First-principles data

Crystal	Symmetry	Method	Result
IrPb	P63/mmc	DFT-PBE	formation enthalpy 0.29 eV per atom
Cr2ClF5	C2, no. 5	r²SCAN+U	theoretical density 3.62 g/cm3; energy relative to the most stable decomposition products 75 meV per atom